r²SCAN+rVV10 run on C9H7AgBF4N7(100) slab (space group P2_1/m), 2 H termination above 2 H, 2 C (out of C4N2), 2 C, 2 C, 3 N, 2 H, C2N2 (out of C4N2), F and F finished: scalar surface stress ½ Tr f (positive if tensile) = -0.1 N/m
HSE06 hybrid DFT run on MgCdSi2P4(001) slab (space group I-4), a half-occupied layer of P termination above MgSi, from the bulk band edges finished: ionisation energy = 6.2 eV